{"compound": "Cs₂PdAs₂", "space_group": "Cmcm, orthorhombic", "method": "HSEsol", "net magnetization [μB per atom]": 0.0}